First-principles data

## CuV2O6 (space group P-1)
r2SCAN+U results
remark: not an altermagnet
transport spin polarization for the optimal current direction: 0.00 %
largest altermagnetic band splitting: 0.00 eV
average altermagnetic spin splitting: 0.000 eV

## LiNdCu2O4 (space group P4_2/mmc)
r²SCAN results
transport spin polarization for the optimal current direction: 0.00 %
largest altermagnetic band splitting: 0.00 eV
average altermagnetic spin splitting: 0.000 eV
altermagnetic (AM) stabilisation energy ΔE = min(E_non-AM) − min(E_AM): -33.3 meV per magnetic atom

## MnFeF6 (space group P1)
r2SCAN+U results
transport spin polarization for the optimal current direction: 0.00 %
largest altermagnetic band splitting: 0.00 eV
average altermagnetic spin splitting: 0.000 eV

## Mn2CrO6 (space group P4_2/mnm)
r2SCAN+U results
remark: not an altermagnet
transport spin polarization for the optimal current direction: 0.00 %
largest altermagnetic band splitting: 0.00 eV
average altermagnetic spin splitting: 0.000 eV

## trirutile Cr2WO6
r2SCAN+U results
transport spin polarization for the optimal current direction: 0.00 %
largest altermagnetic band splitting: 0.00 eV
average altermagnetic spin splitting: 0.000 eV
altermagnetic (AM) stabilisation energy ΔE = min(E_non-AM) − min(E_AM): -15.1 meV per magnetic atom

## Y2Mo2O7 (space group I4_1/a)
r2SCAN+U results
remark: not an altermagnet
transport spin polarization for the optimal current direction: 0.00 %
largest altermagnetic band splitting: 0.00 eV
average altermagnetic spin splitting: 0.000 eV

## Mn4Ni3Cu8Au (space group Amm2)
r²SCAN results
transport spin polarization for the optimal current direction: 37 %
largest altermagnetic band splitting: 0.57 eV
average altermagnetic spin splitting: 0.097 eV

## cupric tungstate (space group P2/c)
r2SCAN+U results
remark: not an altermagnet
transport spin polarization for the optimal current direction: 0.00 %
largest altermagnetic band splitting: 0.00 eV
average altermagnetic spin splitting: 0.000 eV